Ba<sub>3</sub>AsN in C2/m by r2SCAN+rVV10 => number of electrons in occupied 2p states per N atom 4.7, nitrogen 2p band centre (filled states only, valence band top at zero) -1.26 eV